Simulation summary

Crystal; Space group; Theory; Result
Zn₇Ag; Fm-3m, #225; r²SCAN; "theoretical density 8.07 g/cm3; decomposition energy (negative if stable) 51 meV/atom; cohesive energy Ec 1.62 eV per atom; density of states at the Fermi energy 0.31 per eV per atom"
cubic ZnTe; -; Meep, on r²SCAN+rVV10 with the gap of HSE06; "extinction ratio of the wire-grid polariser at a wavelength of 193 nm 23.7 dB; transmittance of the wire-grid polariser at a wavelength of 193 nm 31 %"